Calculated properties

PBEsol run on monoclinic Ge3Se2Te(010) surface [P2_1/m], 6.1-Å-thick slab finished: calculated Eg^dir = 0.618 eV
PBEsol+DMFT run on CrCl3, sheet finished: largest lasting magnetic moment of any d shell in the paramagnetic regime = 3.030 μB, maximum instantaneous local moment of a d shell = 3.197 μB
HISS run on IrMnTiZn, (110)-oriented slab, around 8 angstroms thick, outermost titanium swapped out for tantalum finished: calculated energy band gap = 0.00 eV
HSE06 run on BaEu2NiO5 [Immm], (100) surface, 3.8 Å film (remark: doubtful: it includes the strain energy of another functional's geometry) finished: surface formation energy = 0.96 J/m2
HSE06 run on monoclinic Al3N2O6Sc3 [C2/m], neutral Sc vacancy (6-fold site), relative to the pure elements, supercell of 28 atoms finished: defect formation energy = 10.37 eV
MGGAC run on Sc3InO2 [Pmmn], Ge substituting for In, 1 in 4 finished: density of electronic states g(E) within roughly 0.4 eV on either side of the Fermi level = 0.326 states/eV per atom
LDA run on monoclinic F3InTl(110) surface [C2/m], 8.4-Å-thick slab finished: CBM depth below vacuum = 3.71 eV
LDA run on platinum(IV) selenide, Pt-site Al in a sheet, 1/12 substitution finished: calculated largest Eg near the Fermi energy = 1.298 eV, calculated HOMO-LUMO energy gap ΔEHL = 0.000 eV
r2SCAN run on hexagonal Sb2Ti6V [P-62m], Sb-site Pb, 1/6 substitution finished: substitution energy = 1.24 eV
HSE06 run on Ta3B4 [Immm], In substituting for Ta (7-fold site), 1 in 15 finished: density of electronic states g(E) within roughly 0.4 eV on either side of the Fermi level = 0.208 states/eV per atom
vdW-DF2 run on chalcopyrite copper aluminum telluride, Cu-site Fe, 1/8 substitution (remark: doubtful: it includes the strain energy of another functional's geometry) finished: substitution energy = 0.90 eV
HSE06 run on Ti4NiGaN2 [P-6m2], Ge substituting for Ga, 1 in 4 finished: substitution energy = -0.15 eV